{"formula": "ordered NiGe0.25Si0.75", "sg": "Pm", "xc": "DFT (PBEsol)", "atomic volume [A^3/atom]": 12.1}
{"formula": "LaLuTaNbO8", "sg": "P2", "case": "biaxially strained by +2% in the (010) plane", "xc": "DFT (PBEsol)", "atomic volume [A^3/atom]": 12.9}
{"formula": "Hg2AsBr", "sg": "R3m", "xc": "DFT-LDA", "atomic volume [A^3/atom]": 30.0}
{"formula": "HfZrGe2O8", "sg": "Pmm2", "xc": "PBE+D3(BJ)", "atomic volume [A^3/atom]": 10.7}
{"formula": "ordered Mg0.5Zn0.5Cl2", "sg": "P-4m2", "case": "-1% [110] uniaxial strain", "xc": "DFT-LDA", "atomic volume [A^3/atom]": 22.0}
{"formula": "TiSi2O6", "sg": "C222", "case": "biaxially strained by +1% in the (001) plane", "xc": "CHGNet 0.3.0 (machine-learned potential)", "atomic volume [A^3/atom]": 16.2}
{"formula": "InSe", "sg": "I4/mcm", "xc": "MACE-MPA-0 (machine-learned potential)", "atomic volume [A^3/atom]": 29.3}
{"formula": "Ta2NbP3", "sg": "P-62m", "xc": "DFT (r2SCAN)", "atomic volume [A^3/atom]": 17.9}
{"formula": "RbLi2Sb", "sg": "Fm-3m", "xc": "DFT (PBEsol)", "atomic volume [A^3/atom]": 24.9}
{"formula": "TiV2NbSi8", "sg": "Pmm2", "case": "+2% biaxial strain in the (001) plane", "xc": "DFT (r2SCAN)", "atomic volume [A^3/atom]": 14.0}
{"formula": "Y2Re4SiGeC2", "sg": "Amm2", "xc": "DFT (PBEsol)", "atomic volume [A^3/atom]": 15.6}
{"formula": "In7PAs6", "sg": "R3", "case": "biaxially strained by +3% in the (11-20) plane", "xc": "DFT (PBEsol)", "atomic volume [A^3/atom]": 28.8}
{"formula": "spinel CuCo2Se4", "sg": "Fd-3m", "xc": "DFT-LDA", "atomic volume [A^3/atom]": 16.6}
{"formula": "Pt2InSb", "sg": "Pmn21", "xc": "rev-vdW-DF2", "atomic volume [A^3/atom]": 20.2}
{"formula": "Ge3Si", "sg": "P3m1", "xc": "DFT (PBE)", "atomic volume [A^3/atom]": 23.0}
{"formula": "Ge7C", "sg": "P-43m", "xc": "DFT (PBEsol)", "atomic volume [A^3/atom]": 19.8}
{"formula": "InGa2Al2Sb5", "sg": "Imm2", "xc": "PBE+D3(BJ)", "atomic volume [A^3/atom]": 30.5}
{"formula": "Co2NiAg", "sg": "P3m1", "xc": "PET-OMat-S (machine-learned potential)", "atomic volume [A^3/atom]": 12.7}
{"formula": "AgAl5S8", "sg": "F-43m", "xc": "AM05", "atomic volume [A^3/atom]": 18.6}
{"formula": "Cs2PbGeI6", "sg": "P4/mmm", "case": "1.5 GPa", "xc": "PET-OMAD-S (machine-learned potential)", "atomic volume [A^3/atom]": 41.4}
{"formula": "ordered Sn0.5Ge0.5Te", "sg": "P4/mmm", "xc": "DFT (PBEsol)", "atomic volume [A^3/atom]": 28.5}
{"formula": "Zr2TaMoC4", "sg": "C2/m", "case": "biaxially strained by +3% in the (100) plane", "xc": "DFT (PBE)", "atomic volume [A^3/atom]": 12.3}
{"formula": "MgZnO2", "sg": "P-6m2", "xc": "PBEsol+D3(BJ)", "atomic volume [A^3/atom]": 11.0}
{"formula": "FeB-type TiSi", "sg": "Pnma", "xc": "PET-OMAD-S (machine-learned potential)", "atomic volume [A^3/atom]": 14.5}